germanium dangling bond back-bonded to three O atoms with an Br atom added, near the interface of GeO₂ on germanium(001), 3.6 Å deep in a-GeO₂, measured from interface 2
functional: r²SCAN
remark: one site in one model; a nearby site is lower; a lower state of another sort isn't counted; the site was built around H, so may be tight; a lower structure may be missing; not checked against measurements
Br binding energy at fixed charge state q = 0 (free-atom reference, positive = bound): 2.76 eV
energy required to remove Br as a free atom with E_F at the top of the Ge valence band: 2.76 eV
binding energy referenced to a single Br atom in vacuum (Fermi level midway between the Ge VBM and CBM, positive for exothermic binding): 2.76 eV
binding energy referenced to a single Br atom in vacuum (n-type limit with E_F at the Ge CBM, positive for exothermic binding): 2.76 eV